DFT results

Task: estimate the MACE-MPA-0 (machine-learned potential) result for monoclinic NbAs<sub>2</sub> (110) (No. 12) (9.3 Å film).
Answer: γ<sub>surf</sub> 1.4 J m-2

Task: estimate the DFT (PBEsol) result for orthorhombic Sn<sub>4</sub>NiLa<sub>2</sub> (010) (No. 38) (6.8 Å film).
Answer: γ<sub>surf</sub> 1.2 J m-2

Q: What does r2SCAN meta-GGA give for rhombohedral SnPbPo<sub>2</sub> (10-10) (No. 166) (8.0 Å film)?
A: The γ<sub>surf</sub> is 0.3 J m-2.

Q: What does HSE12s give for tetragonal Pd<sub>5</sub>MnMg<sub>4</sub> (110) (No. 123) (4.3 Å film) (remark: not the ground state; doubtful: it includes the strain energy of another functional's geometry)?
A: The γ<sub>surf</sub> is 1.1 J m-2.

Q: What does r2SCAN meta-GGA give for tetragonal MgCa<sub>2</sub>Ba (110) (No. 123) (5.5 Å film)?
A: The γ<sub>surf</sub> is 0.4 J m-2.

Task: estimate the PET-OMat-S (machine-learned potential) result for the (110) surface of In3Se2S2 (C2/m) (14.8 Å film).
Answer: γ<sub>surf</sub> 0.2 J m-2

Task: estimate the r2SCAN meta-GGA result for tetragonal SnNi<sub>2</sub>Zr<sub>2</sub> (100) (No. 136) (10.5 Å film).
Answer: γ<sub>surf</sub> 2.0 J m-2

Task: estimate the DFT-LDA result for monoclinic K<sub>3</sub>BP<sub>2</sub> (110) (No. 15) (12.3 Å film) (remark: doubtful: it includes the strain energy of another functional's geometry).
Answer: γ<sub>surf</sub> 0.3 J m-2

Task: estimate the r2SCAN+rVV10 result for tetragonal Mn<sub>3</sub>V<sub>2</sub>Ta (101) (No. 123) (8.3 Å film) (remark: doubtful: it includes the strain energy of another functional's geometry).
Answer: γ<sub>surf</sub> 3.9 J m-2

Q: What does DFT-LDA give for tetragonal Mn<sub>2</sub>YB<sub>2</sub> (100) (No. 139) (6.9 Å film) (remark: doubtful: it includes the strain energy of another functional's geometry)?
A: The γ<sub>surf</sub> is 3.1 J m-2.

Task: estimate the HSE06 hybrid DFT result for hexagonal Sn<sub>2</sub>Ta (0001) (No. 180) (12.3 Å film) (remark: doubtful: it includes the strain energy of another functional's geometry).
Answer: γ<sub>surf</sub> 1.4 J m-2

Task: estimate the AM05 result for tetragonal Zn<sub>4</sub>AgPd<sub>5</sub> (101) (No. 123) (11.4 Å film) (remark: doubtful: it includes the strain energy of another functional's geometry).
Answer: γ<sub>surf</sub> 1.9 J m-2

Task: estimate the DFT (PBEsol) result for the (110) surface of Cs2TaBr6 (Fm-3m) (15.1 Å film).
Answer: γ<sub>surf</sub> 0.1 J m-2

Task: estimate the PET-OMAD-S (machine-learned potential) result for tetragonal CuHfGe<sub>2</sub> (100) (No. 129) (9.4 Å film).
Answer: γ<sub>surf</sub> 1.8 J m-2

Q: What does r2SCAN meta-GGA give for tetragonal SnZr<sub>2</sub> (100) (No. 129) (8.1 Å film)?
A: The γ<sub>surf</sub> is 1.8 J m-2.

Task: estimate the DFT-LDA result for monoclinic CaP<sub>4</sub> (010) (No. 14) (7.7 Å film) (remark: doubtful: it includes the strain energy of another functional's geometry).
Answer: γ<sub>surf</sub> 1.0 J m-2

Q: What does r2SCAN meta-GGA give for monoclinic CaLi<sub>2</sub>Br<sub>4</sub> (110) (No. 12) (8.1 Å film)?
A: The γ<sub>surf</sub> is 0.3 J m-2.

Q: What does DFT (PBEsol) give for monoclinic CuNiPdLa<sub>2</sub> (010) (No. 11) (14.5 Å film)?
A: The γ<sub>surf</sub> is 1.2 J m-2.

Q: What does DFT-LDA give for hexagonal ZnSrSi (11-20) (No. 194) (8.5 Å film) (remark: doubtful: it includes the strain energy of another functional's geometry)?
A: The γ<sub>surf</sub> is 1.2 J m-2.

Task: estimate the rev-vdW-DF2 result for trigonal Pd<sub>2</sub>ScMg<sub>2</sub> (11-20) (No. 164) (9.0 Å film) (remark: doubtful: it includes the strain energy of another functional's geometry).
Answer: γ<sub>surf</sub> 1.2 J m-2

Task: estimate the HSE06 hybrid DFT result for monoclinic Ru<sub>2</sub>Zr<sub>3</sub>Si<sub>4</sub> (010) (No. 12) (6.0 Å film) (remark: doubtful: it includes the strain energy of another functional's geometry).
Answer: γ<sub>surf</sub> 2.2 J m-2

Q: What does DFT (PBEsol) give for tetragonal WHf<sub>2</sub>Si<sub>2</sub> (101) (No. 127) (13.0 Å film)?
A: The γ<sub>surf</sub> is 2.7 J m-2.

Q: What does DFT-LDA give for orthorhombic Cs<sub>2</sub>Sb (110) (No. 62) (8.8 Å film) (remark: doubtful: it includes the strain energy of another functional's geometry)?
A: The γ<sub>surf</sub> is 0.3 J m-2.

Task: estimate the r2SCAN meta-GGA result for monoclinic ordered LiTe<sub>0.5</sub>S<sub>1.5</sub> (001) (No. 14) (7.7 Å film) (remark: doubtful: it includes the strain energy of another functional's geometry).
Answer: γ<sub>surf</sub> 0.2 J m-2

Task: estimate the MACE-MPA-0 (machine-learned potential) result for the (11-20) surface of SrMgPd4Sn2 (R-3m) (11.3 Å film).
Answer: γ<sub>surf</sub> 0.8 J m-2

Q: What does DFT (PBEsol) give for rhombohedral CuMg<sub>2</sub>Ca<sub>2</sub> (11-20) (No. 166) (5.2 Å film)?
A: The γ<sub>surf</sub> is 0.6 J m-2.

Q: What does r2SCAN+D3(BJ) give for orthorhombic ordered GaP<sub>0.6</sub>Sb<sub>0.4</sub> (010) (No. 44) (10.1 Å film)?
A: The γ<sub>surf</sub> is 0.7 J m-2.

Task: estimate the rev-vdW-DF2 result for hexagonal AgBa<sub>2</sub>LiP<sub>2</sub> (11-20) (No. 187) (6.7 Å film) (remark: doubtful: it includes the strain energy of another functional's geometry).
Answer: γ<sub>surf</sub> 0.9 J m-2

Q: What does r2SCAN meta-GGA give for rhombohedral WTi<sub>6</sub>O<sub>12</sub> (10-11) (No. 148) (11.3 Å film) (remark: doubtful)?
A: The γ<sub>surf</sub> is 1.1 J m-2.

Q: What does r2SCAN+SOC give for orthorhombic ZnAg<sub>2</sub>GeS<sub>4</sub> (110) (No. 31) (10.2 Å film) (remark: doubtful: it includes the strain energy of another functional's geometry)?
A: The γ<sub>surf</sub> is 0.3 J m-2.

Q: What does HSE06 hybrid DFT give for monoclinic Bi<sub>2</sub>Te<sub>2</sub>Se (010) (No. 11) (4.3 Å film)?
A: The γ<sub>surf</sub> is 0.1 J m-2.

Q: What does rigid-ion Morse (force field) give for monoclinic ZrO<sub>2</sub> (010) (No. 12) (7.4 Å film)?
A: The γ<sub>surf</sub> is 2.4 J m-2.
Experiment gives ZrO2 (monoclinic, P21/c) a mean surface energy of 3.4 J/m² (surface enthalpy, anhydrous surface, averaged over facets, calorimetry on nanoparticles).